Calculated properties

ωB97X-D3(BJ) gives the gas-phase reaction CoCp2 + Si(OCH3)(OSiH3)3 → Co(CH3O)Cp + Si(OSiH3)3(cyclo[CHCHCHCHCH]) (second reactant: a molecular model of a methoxy group; surface modeled: silica) a Co-O distance (new bond, first product) of 1.77 Å, a Mayer bond order (MBO) of the newly formed Co–O bond in the first product of 0.96, a Hirshfeld charge of Co in the first product of 0.37 e, a newly formed Si–C bond distance in product 2 of 1.87 Å, a Mayer bond order of the new Si-C bond in the second product of 0.98 and a net charge on the second product's reaction-site silicon from Hirshfeld population analysis of 0.56 e.